Calculations on the point defect Co_In in rhombohedral GaInO4Zn (R3m) (ordered model, charge +1, 1 unpaired electron, no free-carrier scattering, 1e20 defects/cm³, averaged over directions) with PBEsol (partly with r2SCAN force constants) + T-matrix and Boltzmann transport (remark: the same calculation in r2SCAN missed its lab check on dopants that give free carriers; the defect's scattering is probably a little low; leaves out scattering by the defect's spin or reorientation; the change in the bonds probably reaches beyond the atoms calculated; the real, disordered material conducts heat much less well; probably a little high, from the phonon mesh; sensitive to a small gap between the defect's levels) yield a suppression of the phonon thermal conductivity at 300 K of 12 % and an additional thermal resistivity at 300 K of 6.3 m K/kW.
With HSE06 (partly with r2SCAN force constants) + T-matrix and Boltzmann transport, we obtain for the point defect Be_Ga in beta-Ga2O3 (C2/m) (tetrahedral Ga site, charge +1, no free-carrier scattering, 1e20 defects/cm³, averaged over directions) (remark: the same calculation in r2SCAN missed its lab check on dopants that give free carriers; the defect's scattering is probably a little low; probably a little high, from the phonon mesh) a suppression of the phonon thermal conductivity at 300 K of 21 % and an additional thermal resistivity at 300 K of 17 m K/kW.
With r2SCAN + T-matrix and Boltzmann transport, we obtain for the point defect Hf_Al in AlSb (charge +1, no free-carrier scattering, 1e20 defects/cm³) (remark: this method missed its lab check on dopants that give free carriers; the defect's scattering is probably a little low) a suppression of the phonon thermal conductivity at 300 K of 68 % and an additional thermal resistivity at 300 K of 34 m K/kW.
With HSE06 (partly with r2SCAN force constants) + T-matrix and Boltzmann transport, we obtain for the point defect Cl_i in 4H-CSi (4H polytype, charge +1, no free-carrier scattering, 1e20 defects/cm³, averaged over directions) (remark: the same calculation in r2SCAN missed its lab check on dopants that give free carriers; the defect's scattering is probably a little low) a suppression of the phonon thermal conductivity at 300 K of 53 % and an additional thermal resistivity at 300 K of 2.4 m K/kW.
With r2SCAN + T-matrix and Boltzmann transport, we obtain for the point defect N_i in InP (neutral, 1 unpaired electron, 1e20 defects/cm³) (remark: this method missed its lab check; leaves out scattering by the defect's spin or reorientation; rough, as an atom is too loosely held to be harmonic) a suppression of the phonon thermal conductivity at 300 K of 62 % and an additional thermal resistivity at 300 K of 26 m K/kW.